DFT results

* Ni(dmap)2 adsorbed on Ni-terminated δ-Ni2Si(100) (axes b < a < c), dmap: 1-dimethylamino-2-propoxide: r2SCAN+rVV10//rev-vdW-DF2 (remark: the same calculation in rev-vdW-DF2 missed its lab check on binding energies) harmonic-oscillator adsorption free energy at 10 Pa, 200 °C -1.57 eV, harmonic-oscillator adsorption free energy at 10 Pa, 300 °C -1.28 eV, harmonic-oscillator adsorption free energy at 10 Pa, 400 °C -0.98 eV
* densified a-SiO2, one Ne atom, at the bottleneck of one simulation cell, within a ring of 7 Si and 7 O, centered 2.06 Å from the nearest atom of the unperturbed glass, shortest contact Ne···O 2.30 Å: PBE0-D3(BJ) on r2SCAN+rVV10 geometries (remark: not checked against measurements; the glass is a bond-switching model) activation energy for permeation, from the gas phase to the top of the easiest path through the glass 1.03 eV, diffusion activation energy E_D (maximum along the most favourable pathway through the glass, measured from the most stable site) 1.06 eV
* the gas-phase ion-pair formation e⁻ + C5F12 → n-C3F7⁻ + C2F5⁺ + e⁻, parent molecule: perfluoropentane: ωB97M-V//ωB97X-D3(BJ) (remark: not checked against measurements) thermochemical reaction threshold ΔE(0 K) 10.81 eV
* protolytic elimination of CH4 from SiH3CH3 + HCl to form SiH3Cl in the gas phase: ωB97M-V//ωB97X-D3(BJ) Δ_rH(298 K) -91.2 kJ/mol, reaction Gibbs free energy (T = 100 °C, p = 1 bar) -89.3 kJ/mol, reaction Gibbs free energy (T = 200 °C, p = 1 bar) -88.6 kJ/mol, reaction Gibbs free energy (T = 300 °C, p = 1 bar) -87.6 kJ/mol, reaction Gibbs free energy (T = 400 °C, p = 1 bar) -86.5 kJ/mol
* gaseous CHClBr, name: bromochloromethyl radical: CCSD(T)//ωB97X-D3(BJ) ionization energy (adiabatic) 8.17 eV
* the aqueous reaction SiH2(CH3)(SiH2OH) + H2O → SiH3(CH3) + SiH2(OH)2, undissociated molecules at 1 mol/L in pure water, no explicit solvent: r2SCAN-D4/SMD//B3LYP-D4 (remark: checked against only a few measurements) reaction free energy at 25 °C -115.4 kJ/mol
* gas-phase dissociative electron attachment e⁻ + BMe → B + CH3⁻: CCSD(T)//ωB97X-D3(BJ) (remark: not checked against measurements) thermochemical reaction threshold ΔE(0 K) 3.83 eV
* wurtzite-structure GaN containing 4.17 at.% magnesium and 4.17 at.% zirconium relative to total cations, stress-free, Ga44Mg2Zr2N48 SQS supercell, one configuration: DFT-LDA (remark: not checked against measurements) longitudinal bulk acoustic wave velocity along the c axis, open circuit 7.84 km/s
* gaseous Mo(cod)(CO)3⁺, doublet, cation of: tricarbonyl(1,5-cyclooctadiene)molybdenum: ωB97X-D3(BJ) minimum center–ligand bond length r(Mo–C) 1.966 Å, center-to-ligand d_max(Mo–C) 2.485 Å, min ∠C-Mo-C 86 deg, maximum C-Mo-C angle 92 deg, smallest C-Mo-cod angle 100 degrees, largest C-Mo-cod angle 138 degrees
* bare anatase TiO2(101), etch step NF3(g) → F (on 1 Ti) + F (on 2 Ti) + NF (on 1 O), which frees NOF (NF3 breaking its N-F bond), 1.16 nm² cell: HSE06-D3(BJ)//r2SCAN+rVV10 (remark: not checked against measurements) E_ads before reaction (negative = bound) -0.35 eV, product energy with respect to the separated reactants -3.64 eV
* OH⁻-mediated Si–N bond breaking in the Si(NH2)2F-NHSiH3 cluster model of silicon nitride in water, 2 additional explicit H₂O, etchant at 1 mol L⁻¹, alternative pathway (associative) rather than the lowest found: ωB97M-V/C-PCM//B3LYP-D4 (remark: this method missed its lab check; ωB97M-V's Si-N barriers are far below those from measured etch rates) free energy of activation ΔG_act (25 °C, max. rise from reactants or any prior minimum) 45.4 kJ/mol
* one N atom replacing one O atom in amorphous In-Ga-Zn oxide (In:Ga:Zn atomic ratio 2:2:1), at an O site with original bond lengths of 1.82 and 1.86 Å (Ga–O) and 1.95 Å (Zn–O): DD-PBE0 (remark: a learned potential made the glass; not checked against measurements, and a related check on crystals missed; one site in one model) transition level ε(+/-) measured down from the CBM 0.93 eV, transition level ε(+/-) measured from the VBM 2.51 eV
* gas-phase silylation reaction GeH4 + Si2H6 → GeH3SiH3 + SiH4: transition-state theory with Eckart tunneling on r2SCAN-D4//ωB97X-D3(BJ) (remark: not checked against measurements) common logarithm of the high-pressure limiting rate coefficient in cm³ molecule⁻¹ s⁻¹ at 100 °C -52.1, common logarithm of the high-pressure limiting rate coefficient in cm³ molecule⁻¹ s⁻¹ at 200 °C -43.7, common logarithm of the high-pressure limiting rate coefficient in cm³ molecule⁻¹ s⁻¹ at 300 °C -38.1, common logarithm of the high-pressure limiting rate coefficient in cm³ molecule⁻¹ s⁻¹ at 400 °C -34.2
* Si(111), with one OH on each top Si atom, etch step (*Si)3Si(OH) + HF(g) → (*Si)3SiF + H2O(g) (HF replacing OH), 1.15 nm² supercell: RPBE//r2SCAN+rVV10 (remark: r2SCAN+rVV10 missed its lab check on barriers) barrier height measured from the adsorbed state 0.98 eV, apparent activation barrier relative to the separated reactants 0.58 eV, barrier for the reverse step, starting from the adsorbed products 0.72 eV
* the reactant complex of the gas-phase ligand exchange RuF5 + AlCl3 → RuClF4 + AlCl2F, quartet: PBE0-D3(BJ)//ωB97X-D3(BJ) (remark: not checked against measurements; spin-contaminated) ΔH_298 with respect to the isolated reactants -98.3 kJ/mol
* gas-phase protonolysis TS for Al(CH3)2Cl + HI → Al(CH3)ClI + CH4, on the singlet potential energy surface: ωB97X-D3(BJ) length of the forming H–C bond 1.70 Å, Mayer bond order between the bond-forming H and C atoms 0.17